r²SCAN predicts that SrCu3Ge2 in C2/m has a unit-cell edge length a of 15.72 Å, a unit-cell edge length b of 4.072 Å, a c of 7.253 Å, a crystal density of 6.639 g cm⁻³, an average nearest-neighbor distance of 2.557 Å and a ∠(a, c) of the conventional cell of 114.1 deg.